According to DFT-LDA, the neutral helium interstitial in rhombohedral boron nitride (50-atom cell, B-rich) (remark: doubtful: it includes the strain energy of another functional's geometry) has an E_f of 0.85 eV.